* orthorhombic Ti3N4 (Pnma): MACE-MPA-0 (machine-learned potential) arithmetic mean of the Voigt and Reuss shear moduli 111.9 GPa, VRH-averaged elastic modulus E 286.5 GPa, Poisson's ratio ν_H in the Hill approximation 0.280, speed of sound (longitudinal, polycrystalline) 8.819 km/s, aggregate shear-wave velocity V_S 4.876 km/s, Debye temperature from elastic wave velocities 749.3 K
* orthorhombic NbV2B4 (Immm), constrained to the Zr2NbB4 lattice: PBEsol ⟨d_NN⟩ 2.101 Å, V-site bond length averaged over the 6 nearest neighbours 2.415 Å
* monoclinic RhTa (P21/m): PBEsol cell volume per atom 15.5 Å³/atom
* Rh2CoPtAl4 (R-3m): r2SCAN magnetic moment per atom 0.20 μB per atom
* tetragonal Co6TaZrSc4 (I4/mmm): HSE12s cell volume per atom 16.8 Å³/atom
* ε-FeSi (P213): PBEsol (remark: doubtful: two programs disagree under PBEsol) extinction coefficient k at 589 nm 2.097
* orthorhombic RhSrBaH5 (Imm2): MS2 cell volume per atom 14.9 Å³/atom
* tetragonal CS2 (P42/mnm): HSE06 (remark: doubtful) hole eff. mass (directional harmonic avg.) 1.130 m₀
* rhombohedral GeBi6Te10 (R-3m): rev-vdW-DF2 average electron effective mass 0.11 m₀
* tetragonal PbGaPt2Ca (P4/nmm), ε_biax = -0.8% in the (001) plane: r2SCAN (remark: doubtful) strain energy per atom 0.498 meV atom⁻¹
* orthorhombic Sc5Sb4S (Immm), -2.4% uniaxial deformation along [010]: PBEsol DOS within ~0.2 eV of E_F 0.274 states/eV per atom, strain energy per atom 8.011 meV atom⁻¹, uniaxial stress σ (positive in tension) -4.753 GPa
* CoNi4 (Immm): vdW-DF2 DOS within ~0.2 eV of E_F 1.490 states/eV per atom, spin polarization ratio near the Fermi energy -77.33 %, highest spin moment of any atom 1.740 Bohr magnetons